Within RPBE, C diffusion along the coincidence interface of Cu(111) with Ta-terminated WC-type TaN(0001) (lattices matched 4:3 by surface cells, in-plane rotation 30°, TaN lattice strained to fit by -0.6% and -0.6%) (remark: the same calculation in r2SCAN missed its lab check; an idealized interface; some host atoms leave their sites in the lowest form) is found to have a segregation energy relative to the most stable site in bulk Cu (negative = favourable) of -2.04 eV. Ni solute at the Σ19(331)[1-10] STGB in fcc Cu (solute coverage of 0.9 nm⁻²) was studied in RPBE (remark: the same calculation in r2SCAN missed its lab check; the solute's site lies off the boundary plane), where its strongest-binding-site segregation energy, relative to the most stable site in bulk Cu (negative if bound) equals -0.04 eV. interface diffusion of Hf along the Cu(111)‖3C-SiC(111) coincidence interface (Si-terminated 3C-SiC) (lattices matched 13:9 by surface cells, in-plane rotation 13.9°, SiC lattice strained to fit by -1.4% and -1.4%) was studied in RPBE (remark: the same calculation in r2SCAN missed its lab check; an idealized interface), where its segregation energy relative to the most stable site in bulk Cu (negative = favourable) equals -0.90 eV.